beta-TaNO (001) (5.2 Å film) was studied in PBE0@PBE, where its electron affinity equals 3.75 eV. MgHgZnS3 (11-20) in P3m1, #156 (4.0 Å film) was studied in DFT (PBEsol), where its electron affinity equals 3.59 eV. Within r2SCAN+rVV10, a sheet of WSSe in Cm (1 layer) is found to have an electron affinity of 3.76 eV. Within HSE06 hybrid DFT, wurtzite InSb (10-10) in P63mc, #186 (15.7 Å film) is found to have an electron affinity of 3.71 eV. In experiments on InSb (zincblende, F-43m), the electron affinity is 4.59 eV (298 K). The (110) surface of xenotime YPO4 in I41/amd (4.9 Å film) was studied in DFT-LDA, where its electron affinity equals 3.24 eV. The (11-20) surface of Ga3AlP3As in R3m (5.8 Å film) was studied in SCAN, where its electron affinity equals 5.05 eV. Within HSE06@PBE, ordered Ga0.25Al0.75N (010) in Cm, #8 (6.3 Å film) is found to have an electron affinity of 3.02 eV. Within HSEsol, a nanosheet of 3R-MoSe2 (1 layer) is found to have an electron affinity of 3.67 eV. perovskite CdSnO3 (001) (11.1 Å film) was studied in r2SCAN+D3(BJ), where its electron affinity equals 5.82 eV. Within DFT (PBEsol), ordered Sn0.5Si0.5O2 (110) in C2221, #20 (10.2 Å film) is found to have an electron affinity of 5.83 eV. The (001) surface of AlN in Fm-3m (10.1 Å film) was studied in r2SCAN meta-GGA, where its electron affinity equals 1.05 eV. Experimentally, AlN (wurtzite, P63mc) has an electron affinity of 1.9 eV (298 K). The (001) surface of rock-salt MgS in Fm-3m (12.9 Å film) was studied in HSE06@PBE, where its electron affinity equals 2.32 eV. Within r2SCAN+D4, CaF2 (111) in Fm-3m, #225 (18.8 Å film) is found to have an electron affinity of 0.86 eV. InGaSTe (100) in Pmn21, #31 (4.1 Å film) was studied in DFT-LDA, where its electron affinity equals 5.00 eV. Within DFT (PBEsol), Cu2GaBSe4 (100) in I-4, #82 (10.8 Å film) is found to have an electron affinity of 5.02 eV. ordered PbS0.5Se0.5 (110) in P4mm, #99 (12.3 Å film) was studied in DFT-LDA, where its electron affinity equals 3.58 eV. The (111) surface of vacancy-ordered double perovskite Rb2SnBr6 in Fm-3m (6.4 Å film) was studied in DFT (PBEsol), where its electron affinity equals 4.68 eV. Within DFT (PBE), the (11-20) surface of Cd3Hg2S4Se in R3m (8.5 Å film) is found to have an electron affinity of 4.62 eV. A nanosheet of Mg2SnBr6 in C2/m, #12 (1 layer) was studied in PBE+D3, where its electron affinity equals 3.42 eV. Within HSE06@PBE, a nanosheet of SnPbO2 in P4/nmm, #129 (2 layers) is found to have an electron affinity of 3.41 eV. A nanosheet of ordered SnS1.5Se0.5 in Cm, #8 (2 layers) was studied in DFT-LDA (remark: doubtful), where its electron affinity equals 5.60 eV. SnSiGe (010) in Cm, #8 (8.4 Å film, hydrogen-capped) was studied in PBE0, where its electron affinity equals 2.85 eV. Within r2SCAN meta-GGA, the (11-20) surface of Li2SnN2 in P-3m1 (4.9 Å film) is found to have an electron affinity of 3.65 eV. Within HSEsol, a sheet of Bi4Sb4Se3STe8 (remark: doubtful) is found to have an electron affinity of 4.16 eV. Cd3SeTe2 (010) in Imm2, #44 (20.6 Å film) was studied in DFT (PBEsol), where its electron affinity equals 4.55 eV. The (001) surface of ScInN2 in I41/amd (4.5 Å film) was studied in DFT (PBEsol), where its electron affinity equals 3.80 eV. Within HSE06@PBE, a nanosheet of tetragonal BiOCl (1 layer) is found to have an electron affinity of 4.39 eV. Within rSCAN, GaAlAsSb (11-20) in R3m, #160 (12.6 Å film) is found to have an electron affinity of 4.18 eV. A (110) surface slab of Si2N2O (about 14 Å thick, with Sb for the outermost N) was studied in HSE06@PBE, where its electron affinity equals 4.11 eV. The (110) surface of MgTe in Fm-3m (16.7 Å film) was studied in r2SCAN meta-GGA, where its electron affinity equals 4.04 eV. Within DFT (PBE), SnGeSeTe (11-20) in R3m, #160 (6.4 Å film) is found to have an electron affinity of 4.18 eV. Within DFT (PBEsol), rutile HfO2 (001) (9.6 Å film) is found to have an electron affinity of 2.12 eV. Experimentally, HfO2 (phase not stated) has an electron affinity of 2.7 eV.